First-principles data

When the band of the antisymmetric deformation of SiH3 bonded to Si (4 modes per cell) at the reacting site after the step Si2H6(g) → SiH3* + SiH3* (at an adatom and the nearest rest atom (bare Si and bare Si)) on clean Si(111)-2×2 with adatoms (computational cell 1.5 nm² in area) is calculated with rev-vdW-DF2 (remark: not checked against measurements; the product may have lower forms), the IIR per cell (E ⊥ surface) is 0.2 km/mol. When Al-site Zr in cubic Al3 Sc1 (No. 221) is calculated with DFT (r2SCAN) (remark: not checked against measurements), the defect formation energy relative to the lowest-energy Zr site at the Al-rich limit where a native defect becomes spontaneous is 3.93 eV, the defect formation energy relative to the lowest-energy Zr site at the Sc-rich limit where a native defect becomes spontaneous is 0.47 eV and the relative formation energy of Zr (most stable site = 0) at chemical potentials midway between the two limits is 2.20 eV. We ran ωB97X-D3(BJ) on gaseous SnOF (name: fluorooxotin) and found that its R_Sn–O is 1.996 Å, its R_Sn–F is 1.936 Å and its θ_F-Sn-O is 94 deg. We ran harmonic transition-state theory on optB88-vdW//rev-vdW-DF2 on Al(C2H5)F(ads) → Al(C2H5)(ads) + F(ads) on RhAl(110) with mixed Al/Rh termination (remark: the same calculation in rev-vdW-DF2 missed its lab check on barriers) and found that its base-10 logarithm of the forward reaction rate constant in s⁻¹ at 200 °C is 5.1, its base-10 logarithm of the forward reaction rate constant in s⁻¹ at 300 °C is 6.5, its base-10 logarithm of the forward reaction rate constant in s⁻¹ at 400 °C is 7.5 and its log10 of the reverse rate coefficient in s⁻¹ per surface site at 300 °C, for unit coverages of the reacting species is 11.9. When bulk Si (Fd-3m) containing As_Si defects at a site fraction of 0.781% (3.9×10²⁰ cm⁻³) (without spin-orbit coupling, periodic arrangement of neutral dopant atoms, undoped bulk r2SCAN cell dimensions) is calculated with TASK on r2SCAN geometries (remark: the same calculation in HSE06 missed its lab check), the theoretical change in Eg with doping (host-like valence edge to host-like conduction edge) is -0.021 eV. We ran DFT (r2SCAN) on a Zn atom (bonded to 5 O; 3.50 Å from the defect) at an O vacancy holding two H (charge 0; as two H on metals; the missing O was bonded to 1 In, 1 Ga and 2 Zn; nearest metals Ga at 1.8 Å, Zn at 1.8 Å, Zn at 2.5 Å, In at 2.9 Å and Zn at 3.5 Å) in amorphous In-Ga-Zn-O (In:Ga:Zn = 1:3:6) (remark: not checked against measurements; a learned potential made the glass; includes a lasting rearrangement of the glass; with the core hole its sign may differ) and found that its initial-state contribution to the Zn 1s binding energy shift from the average over Zn atoms in the defect-free film is 0.03 eV and its initial-state contribution to the Zn 1s binding energy shift, referenced to the same atom with no defect present is -0.07 eV. When an O atom (bonded to 1 In, 1 Ga and 2 Zn at 1.87 to 2.38 Å) in amorphous InGaZnO4 of low density (5.24 g/cm³) (defect-free, quenched sample 7) is calculated with DFT (r2SCAN) (remark: such values missed their lab check; a learned potential made the glass), the ¹⁷O C_Q is -2.22 MHz and the ηQ is 0.82. We ran PBE0-D3(BJ)/SMD//B3LYP-D4 on the aqueous cleavage of the Si-O bond of Si(OSiH3)(OH)F-OSiH3 (a cluster model of SiO2) by water (3 further explicit waters, in pure water, associative path) (remark: this method missed its lab check) and found that its free energy of the pre-reaction complex with respect to the isolated reactants at 25 °C is 5.8 kJ mol⁻¹, its Gibbs free energy of the first transition state (Si-O bond formation) relative to the separated reactants at 25 °C is 42.5 kJ mol⁻¹, its Gibbs free energy of the first intermediate (adduct) relative to the separated reactants at 25 °C is 33.4 kJ mol⁻¹, its Gibbs free energy of TS2 (3 H transfers) relative to the separated reactants at 25 °C is 55.7 kJ mol⁻¹, its Gibbs energy ΔG of the 2nd intermediate (addition complex) relative to the infinitely separated reactants at 25 °C is 46.0 kJ mol⁻¹ and its Gibbs free energy change from the isolated reactants to transition state 3 (silicon–oxygen bond scission) at 25 °C is 55.7 kJ mol⁻¹. When substitutional Ru on the Pd site in a freestanding pentagonal PdSe2 monolayer is calculated with hybrid DFT (HSE06) (remark: such sites, shapes and spins missed their lab check), the N_↑ − N_↓ (q = -1) is 1 μB, the nearest-neighbour Ru–Se distance in charge state -1 is 2.41 Å and the net Bader charge of Ru in the -1 charge state is 0.33 e. When the reaction BuSH → SH* + C4H9* (BuSH = butanethiol) on clean tantalum (110) surface (supercell area 1.23 nm², p_gas = 10 Pa) is calculated with transition-state theory on rev-vdW-DF2//r2SCAN+rVV10 (remark: this method missed its lab check on sticking probabilities; a lower path may exist; with estimated vibrations), the common logarithm of the forward reaction rate coefficient (per second, from the adsorbed state) at 250 °C is 6.9. When [Ga(H2P2O7)(H2O)4]+ (solvent: water) (octahedral, singlet, ligand bound by 2 phosphoryl O, protonated at phosphoryl O ×2; ligand, in any protonation state: pyrophosphate) is calculated with ωB97M-V/SMD//B3LYP-D4 with no outer waters, the energy of the highest occupied molecular orbital is -11.085 eV, the E(LUMO) (may correspond to a diffuse state) is 0.283 eV, the solvation energy ΔE_solv in implicit solvent is -545.6 kJ mol⁻¹ and the electric dipole moment μ (centre-of-mass origin) is 28.50 D. When the product adduct of the vapor-phase abstraction step MoF6 + CH3 → MoF5 + CH3F (spin-1/2 state) is calculated with PW6B95-D3(BJ)//ωB97X-D3(BJ) (remark: not checked against measurements), the relative enthalpy ΔH at 298 K (isolated reactants taken as zero) is -160.4 kJ mol⁻¹. When a Ga atom (bonded to 5 O at 1.88 to 2.05 Å) in amorphous In-Ga-Zn-O (In:Ga:Zn = 2:2:1) (quenched, defect-free, sample ID 1) is calculated with r2SCAN with semicore states (remark: such values missed their lab check; a learned potential made the glass; the sign means little, as η is near 1), the ⁷¹Ga quadrupolar coupling constant C_Q is -26.9 MHz. When N-site C in beta-Si3N4 (No. 176) (charge 0, spin 1/2, on the N site with 3 Si at a mean 1.73 Å, about C3h symmetry, nucleus: N with 3 Si at 1.73 Å, 5.79 Å from the atom with the most spin, mean of 2 alike) is calculated with DD-PBE0 on HSE06 geometries, the isotropic hyperfine parameter A_iso of ¹⁴N is 0.29 MHz, the ¹⁴N anisotropic hyperfine constant b (A∥ = a + 2b) is 0.20 MHz, the e²Qq/h (¹⁴N) is -2.30 MHz and the Voronoi spin population of the atom is 0.003 electrons. When a slab of Pca2_1 Hf0.5Zr0.5O2(111) in contact on both sides with the (111) surface of short-circuited molybdenum electrodes (6 cation planes thick, ordered alloy, bcc Mo strained to fit the film, abrupt single-domain model, polarization counted from cubic fluorite, at the interface that the polarization points toward) is calculated with r2SCAN+rVV10 (remark: not checked against measurements; the electrode is strained by up to 7.2%), the number of contacts per unit area between film Zr and electrode Mo atoms is 15.5 per nm², the minimum Zr(film)–Mo(electrode) interatomic distance d_min is 3.12 Å and the mean contact distance between the film's zirconium and the electrode's molybdenum atoms is 3.52 Å. When the Pt(001)/P4mm-PbTiO3(001)/Pt(001) junction in short circuit (17 cation planes thick, ending in PbO, fcc Pt strained to fit the film, abrupt single-domain model, with La in place of all the outermost cations at its top interface, polarized toward the top interface) is calculated with TASK on r2SCAN+rVV10 geometries (remark: not checked against measurements; carriers spilled into the film in r2SCAN+rVV10, so barriers and fields reflect a pinned band edge, not the interface), the Ez in the film (+z along the out-of-plane polarization) is -5.5 MV/cm. We ran DFT (r2SCAN) on the Os2Al3-type Ru2Al3(110) / 4 atomic planes of hcp Ru(0001) / Os2Al3-type Ru2Al3(110) junction (bottom-up layer order, 3:15:3 surface meshes in the common cell, largest strain 2.3%, in-plane misorientation of close-packed rows 25° between layers 1 and 2 and 25° between layers 2 and 3) (remark: an idealized interface) and found that its net Bader charge on the lower Ru2Al3 per unit interface area is 4.6 e/nm², its electrons lost per unit area by the Ru (Bader analysis, negative if gained) is -8.6 e/nm² and its Q_Bader/A of the upper Ru2Al3 is 4.0 e/nm². We ran DFT (r2SCAN) on an In atom (bonded to 5 O; 2.94 Å from the defect) at an O vacancy holding two H (charge +2; as one H on metal and a hydroxyl; the missing O was bonded to 2 Ga and 1 Zn; nearest metals Ga at 1.8 Å, Ga at 1.9 Å, Zn at 2.1 Å, Ga at 2.5 Å and Ga at 3.7 Å) in amorphous In-Ga-Zn-O (In:Ga:Zn = 2:1:1) (remark: such values missed their lab check, which had only other elements; a learned potential made the glass) and found that its C_Q (e²qQ/h) of ¹¹⁵In is 206 MHz and its ηQ is 0.28. When gaseous AlMe(acac) (name: (acetylacetonato)(methyl)aluminium) is calculated with r2SCAN-D4//ωB97X-D3(BJ) (remark: not checked against measurements; a ground state's spin is unsure), the adiabatic EA is 0.89 eV and the first VDE of the corresponding monoanion is 1.14 eV. When the reaction Si-C + NH3 → Si-NH2 + H-C of one molecule with one Si-C bond in hydrogenated amorphous silicon carbonitride (SiCN:H) with 39% H (modelled as Si36N22C28H54) (at one 1.9 Å bond picked as typical, with the attacked Si bonded to 1 N and 3 C, and the leaving C to 1 H and 3 Si at angles of 104°, 110° and 121° to the bond) is calculated with PBE0-D3(BJ) on r2SCAN+rVV10 geometries (remark: the glass is a bond-switching model), the theoretical zone-centre energy gap of the cell prior to the molecule's arrival is 5.46 eV, the theoretical supercell band gap at Γ with the unreacted molecule nearby is 5.44 eV, the theoretical E_LUMO − E_HOMO at Γ for the TS cell is 5.30 eV and the theoretical Γ-point band gap of the product supercell is 5.17 eV. When tetragonal Ag1 Cl3 Cs1 (No. 139) (structure optimized with r2SCAN) is calculated with r2SCAN + Boltzmann transport with a constant mean free path (remark: this method missed its lab check; without dispersion, so weakly bound layers or chains may lie too far apart; the mean Hall coefficient's sign depends on the scattering that is assumed; the bands' parts of the mean Hall coefficient nearly cancel, so unequal scattering could change even its sign; so anisotropic that a polycrystal's value can lie far from the mean), the ordinary RH (B ∥ a, B → 0, 295 K) is 21.3 ×10⁻¹⁰ m³/C, the low-field ordinary Hall coefficient RH at 295 K for B ∥ c is -52.8 ×10⁻¹⁰ m³/C and the ordinary RH at 295 K (low-field limit, directional average, negative if electron-like) is -3.38 ×10⁻¹⁰ m³/C. We ran optB88-vdW on rev-vdW-DF2 geometries on an ordered monolayer of the carboxylic acid C9H18O2 (R-COOH → RCOO* + ½ H2, R = octyl) on bare Cu(100) substrate (areal density 5.26 nm⁻², 2-molecule supercell) (remark: not checked against measurements; noisy by about 0.05 eV) and found that its work function Φ of the uncoated substrate is 4.84 eV. When non-crystalline Sc80Al20 (rapidly cooled from the liquid state) is calculated with DFT-PBEsol (remark: a learned potential made the glass), the typical Al–Al nearest-neighbor distance is 2.82 Å, the Al-to-closest-Sc separation (typ.) is 2.83 Å and the typical Sc–Sc nearest-neighbor distance is 2.99 Å. When the transition state of the gas-phase ligand exchange TiI4 + SiH(CH3)3 → TiHI3 + SiI(CH3)3 (singlet path) is calculated with ωB97X-D3(BJ), the incipient Si–I bond distance is 2.79 Å and the Mayer bond order between the bond-forming Si and I atoms is 0.52.